Calculated properties

Crystal & System & Theory & Remark & Result \\
\hline
amorphous indium zinc oxide with an atomic In:Zn ratio of 1:3 & In atom (bonded to 6 O; 3.72 Å from the defect) at an O vacancy holding one H (charge +1; as H on metal; the missing O was bonded to 4 Zn; nearest metals Zn at 1.7 Å, Zn at 2.0 Å, Zn at 2.4 Å, Zn at 2.6 Å and Zn at 3.4 Å) & DFT (r2SCAN) & not checked against measurements; a learned potential made the glass; includes a lasting rearrangement of the glass; without the cell's charged background, about 0.2 eV higher per unit of positive charge; with the core hole its sign may differ & initial-state In 1s core-level binding energy shift relative to the In average in the defect-free film -0.04 eV; ΔE$_B$(In 1s, initial state) with respect to the same site in the defect-free cell 0.16 eV \\
wurtzite AlN with 12.5% Sc on the cation sublattice & σ = 0, Al$_{42}$Sc$_6$N$_{48}$ SQS (one configuration), lowest path found for P reversal of 48 f.u., no constraint on the path & HSE06 on r2SCAN+rVV10 geometries & - & calculated bandgap (at the transition state) 4.81 eV \\